Crystal & Symmetry & Functional & E$_{form}$ [eV atom⁻¹] \\
\hline
triclinic C$_8$H$_8$ClN$_3$S & #2 & r2SCAN+rVV10 & 0.0 \\
triclinic FeGa$_2$Se$_3$S & #1 & r²SCAN & -0.6 \\
monoclinic RaTc$_2$O$_8$ (radium technetium oxide) & #12 & r²SCAN & -2.0 \\
C12H6N2O2S2 & P21/c & r2SCAN+rVV10 & -0.1 \\
orthorhombic intermetallic MgTiZnGa & #47 & r²SCAN & -0.3 \\
cubic RuNaCs$_{2}$F$_{6}$ & Fm$\bar{3}$m & r²SCAN & -2.7 \\
rhombohedral Fe$_3$W(PO$_4$)$_6$ & #146 & r2SCAN+U & -2.1 \\
monoclinic Y$_6$CuS$_5$ (yttrium copper sulfide) & #12 & r²SCAN & -1.9 \\
monoclinic CeBr$_8$ (cerium bromide) & #15 & r2SCAN+rVV10 & -0.9 \\
LaNiRhAsP & P4/nmm & r²SCAN & -1.1 \\
Sr2MgSb2 & Cmc21 & r2SCAN+rVV10 & -1.1 \\
orthorhombic HfGaGe (hafnium gallium germanide) & #63 & r²SCAN & -0.5 \\
monoclinic RbKHg$_2$Cl$_6$ (rubidium potassium mercury chloride) & #15 & r2SCAN+rVV10 & -1.4 \\
monoclinic GaCr$_5$S$_8$ (gallium chromium sulfide) & #8 & r²SCAN & -0.9 \\
monoclinic MnOF & #6 & r2SCAN+U & -2.4 \\
tetragonal Hf$_4$Ru$_{12}$C$_3$ (hafnium ruthenium carbide) & #123 & r²SCAN & -0.4 \\